{"formula": "monoclinic Cu2MgSiSe3S(001)", "sg": "Cm", "xc": "r²SCAN+rVV10", "remark": "may be polar", "surface energy [J/m²]": 1.1}
{"formula": "trigonal CrSe2", "sg": "P-3m1", "xc": "r²SCAN+rVV10", "magnetic moment per atom [μ_B/atom]": 0.8}